HSE06 gives Zr$_{3}$Bi$_{2}$Sb [Cmcm] (-3% uniaxial strain parallel to [010]) (remark: doubtful) a strain energy of 13.02 meV/atom.
EAM (force field) predicts that Ti$_{3}$Mo$_{4}$ [I4/mmm] (under biaxial strain of -0.8% in the (001) plane) has a strain energy of 1.816 meV/atom and a mean biaxial stress (tension positive) of -2.233 GPa.
PET-OMat-S (machine-learned potential) gives ordered Cd$_{0.5}$Hg$_{0.5}$S [Pna2$_{1}$] (+1.5% biaxial strain in (001), no Poisson relaxation) a strain energy of 4.244 meV/atom and a mean biaxial stress (tension positive) of 1.653 GPa.
MACE-MPA-0 (machine-learned potential) predicts that wurtzite CdS [P63mc] (+2% biaxial strain in the (10-10) plane, other dimensions held) has a strain energy of 7.188 meV/atom and a mean biaxial stress (tension positive) of 2.103 GPa.
SevenNet-0+D3(BJ) (machine-learned potential) predicts that ordered Cd$_{0.25}$Zn$_{0.75}$O [R-3m] (under biaxial strain of -1% in the (0001) plane) has a strain energy of 1.733 meV/atom and a mean biaxial stress (tension positive) of -2.582 GPa.
r²SCAN gives monoclinic Ba₂UP₂O₁₀ [No. 12] ((100) plane strained biaxially by +0.75%) a strain energy of 0.466 meV/atom and a mean biaxial stress (tension positive) of 0.649 GPa.
PET-OMat-S (machine-learned potential) predicts that L12 PtCo$_{3}$ (under biaxial strain of -0.8% in the (110) plane) has a strain energy of 2.231 meV/atom and a mean biaxial stress (tension positive) of -4.289 GPa.
CHGNet 0.3.0 (machine-learned potential) gives ScV$_{2}$ [P6/mmm] (under biaxial strain of +2% in the (0001) plane) a strain energy of 9.411 meV/atom and a mean biaxial stress (tension positive) of 3.287 GPa.
MACE-MPA-0 (machine-learned potential) predicts that Pt$_{5}$InGe [P4/mmm] (under biaxial strain of -1.5% in the (001) plane) has a strain energy of 5.453 meV/atom and a mean biaxial stress (tension positive) of -3.571 GPa.
PET-OMat-S (machine-learned potential) predicts that ordered Cd$_{0.6}$Zn$_{0.4}$Se$_{0.6}$Te$_{0.4}$ [Cm] (-0.75% uniaxial strain parallel to [100]) has a strain energy of 0.317 meV/atom and a stress along the uniaxial loading direction (positive for tension) of -0.436 GPa.
GGA-PBEsol predicts that GaAl$_{5}$P$_{6}$ [P31m] (+1% uniaxial strain parallel to [11-20]) has a strain energy of 0.773 meV/atom and a stress along the uniaxial loading direction (positive for tension) of 1.251 GPa.
rigid-ion Morse (force field) gives ordered Sn$_{0.75}$Ge$_{0.25}$O$_{2}$ [Immm] (under biaxial strain of -2.4% in the (001) plane) a strain energy of 24.68 meV/atom and a mean biaxial stress (tension positive) of -15.32 GPa.